Simulation summary

Formula  Space group  System  Method  Remark  Result  expt.
Al3Ti  -  thin (111)-oriented layer, ~9 Å thick, outermost Al replaced by Pt  DFT-r2SCAN  -  electron work function 4.36 eV  -
BaSr2Zn4  Immm  (100) surface, 4.4 Å film  DFT-r2SCAN  -  density of states within about 0.2 eV of the Fermi energy 0.967 states/eV per atom  -
Al2BAs3  I-4m2  (100) surface, 5.6 Å film  DFT-r2SCAN  -  surface energy 0.90 J/m^2  -
TiSn2O4  P4_2/mbc  point defect Zr_Sn, 1/8 substitution  DFT-r2SCAN  -  substitution energy E_sub -2.22 eV  -
TiSc2As3  I4/mmm  (110) surface, film 8.0 angstroms in thickness  DFT-r2SCAN  -  surface energy 0.66 J/m^2  -
SrBi2O6  P-31m  (11-20) surface, 5.6 Å film  HSE06@PBE  -  calculated band gap 2.47 eV  bulk SrBi2O6 (P-31m): optical gap 1.93 eV (diffuse reflectance)
Sc2NO  R-3m  point defect Zr_Sc, 1/26 substitution  DFT-r2SCAN  -  density of states within about 0.4 eV of the Fermi energy 0.261 states/eV per atom  -
O2I  P2_1/c  point defect Va_O[0] (site 4 of 4), 24-atom supercell, O-rich conditions  rev-vdW-DF2  doubtful: it includes the strain energy of another functional's geometry  defect formation enthalpy ΔHf 1.29 eV  -
HfZrN  P3m1  -  DFT-HSE06  -  density of states within about 0.4 eV of the Fermi energy 0.540 states/eV per atom  -
W4Se7S  Cm  -  OFR2  doubtful: it includes the strain energy of another functional's geometry  mixing energy relative to WSe2 and WS2 in the P63/mmc structure 2.495 meV per atom  -
HgNa2Br4  Cmmm  point defect Va_Hg[0], 28-atom supercell, referenced to the pure elements  r2SCAN+D4  -  defect formation enthalpy ΔHf 3.52 eV  -
Sn4ZnRu  I4/mcm  point defect Zn_Sn[0], 24-atom supercell, referenced to the pure elements  DFT-r2SCAN  doubtful  defect formation enthalpy ΔHf -0.12 eV  -
Sn5In4  C2/m  -  DFT-HSE06  -  calculated band gap 0.00 eV  -
Ga4N2PAs  Pm  neutral P vacancy, 32-atom cell, from the pure elements  DFT-r2SCAN  -  defect formation enthalpy ΔHf 1.04 eV  -
Ga4AlAsSb4  Cm  -  HISS  -  calculated band gap 1.19 eV  -
AgBGeO4  I-4  (100) surface, film 9.7 angstroms in thickness  optB86b-vdW  -  E_vac − E_CBM 4.01 eV  -
MoHfSi  P31m  -  DFT-HSE06  -  density of states within about 0.4 eV of the Fermi energy 0.659 states/eV per atom  -
Ba8Sr6Ir  R-3  -  DFT-PBEsol  without LO-TO splitting  top zone-centre optical mode 115 cm^-1  -
Pb8S7Se  Cmmm  point defect P_S (site 2 of 3), 1/14 substitution  TASK  -  calculated largest eigenvalue gap in the neighborhood of the Fermi level 1.215 eV; calculated E_LUMO − E_HOMO 0.000 eV  -
Ta3HfC4  Cmmm  point defect Va_C[0] (next to 1 Hf and 5 Ta), 32-atom supercell, referenced to the pure elements  r2SCAN-L  doubtful: it includes the strain energy of another functional's geometry  defect formation enthalpy ΔHf 0.87 eV  -
SnGe2  I-4m2  -  DFT-r2SCAN  -  unit-cell parameter a 4.227 angstrom; cell parameter along the c axis 17.98 angstrom; crystal density 5.457 g/cm^3; average nearest-neighbor distance ⟨dNN⟩ 2.572 angstrom; minimum pair distance r_min (H atoms omitted) 2.516 angstrom  -
Ti3Al  P63/mmc  (10-11) surface, 6.7 Å film  DFT-PBEsol  -  electron work function 4.00 eV  -
Ga2Te5  I4/m  Nb substituting for Ga, 6.25% Nb  DFT-r2SCAN  -  cell spin magnetic moment 2 μB; maximum site-projected spin moment 1.440 μB  -
Ta2WMo3N4  P4mm  O substituting for N (site 2 of 4), 1 in 16  DFT-r2SCAN  -  unit-cell parameter a 3.019 angstrom; cell parameter along the c axis 12.56 angstrom; average distance from the impurity site to the 6 nearest atoms 2.249 angstrom; relative variation of the volume per atom 0.145 %  -
Pt6VTa  P4/mmm  point defect Pt_Ta[0], 32-atom supercell, referenced to the pure elements  DFT-PBEsol  -  defect formation enthalpy ΔHf 1.47 eV  -
Sn3Zn4AuSr2  C222  point defect Ag_Zn (site 2 of 3), 1/12 substitution  DFT-r2SCAN  -  unit-cell parameter a 6.376 angstrom; b 6.396 angstrom; cell parameter along the c axis 11.37 angstrom; average distance from the impurity site to the 4 nearest atoms 2.790 angstrom; relative variation of the volume per atom 0.641 %  -
MgCdTe2  Cm  -  DFT-r2SCAN  -  average volume per atom 34.5 Å³ per atom  -
FeLaO3  Imma  point defect Fe_La[0], supercell of 40 atoms  DFT-HSE06  -  cell spin magnetic moment 45 μB; maximum site-projected spin moment 4.179 μB  -
AlCoNbLi  F-43m  point defect Ta_Nb, 1/16 substitution  DFT-r2SCAN  -  unit-cell parameter a 5.917 angstrom; average distance from the impurity site to the 8 nearest atoms 2.563 angstrom; relative variation of the volume per atom -0.053 %  -
GaIn6As7  Cm  point defect Se_As (site 3 of 7), 1/21 substitution  DFT-HSE06  doubtful  substitution energy E_sub 0.17 eV  -
Co3Fe2Mn2  Imm2  (100) surface, film 6.1 angstroms in thickness  DFT-PBEsol  doubtful  electron work function 4.25 eV  -
Y4CSeS2  P2/m  point defect P_Se, dopant: P, 25%  DFT (LDA)  -  density of states within about 0.4 eV of the Fermi energy 0.277 states/eV per atom  -